| compound | system | method | Ni–C distance in the transition state, breaking bond [Å] | absolute value of the transition-state imaginary frequency, frozen slab [cm^-1] | transition-state net Bader charge of the adsorbate [e] | zero-point energy correction to the forward activation energy [eV] |
|---|---|---|---|---|---|---|
| reaction Ni(CH2CHCH2)(Cp)* → Ni(Cp)* + CH2CHCH2* on Si-terminated NiSi2(111) precovered with 5.2 I per nm² | surface cell area 1.15 nm² | rev-vdW-DF2 | 2.40 | 85 | -0.30 | -0.08 |